First-principles data

According to rVV10, CoGe2 (space group I4/mcm, no. 140) has an atomic volume of 14.6 Å3/atom.

According to DFT-r2SCAN, Co3N (space group P6_322, no. 182) (FM) has a lattice parameter a of 4.540 Å, a unit-cell parameter c of 4.283 Å, a crystallographic density Dx of 8.291 g cm⁻³ and an average nearest-neighbor distance of 1.872 Å. Measurements on Co3N (hexagonal close-packed) find a density of 7.92 g/cm³.

According to PET-OMat-S (machine-learned potential), Na3CrI6 (space group P-31c, no. 163) has a K0 of 12 GPa.

According to DFT-r2SCAN, Si2H2Cl4 (space group P2_1/c, no. 14) (1 GPa) has a computed smallest direct gap of 5.024 eV.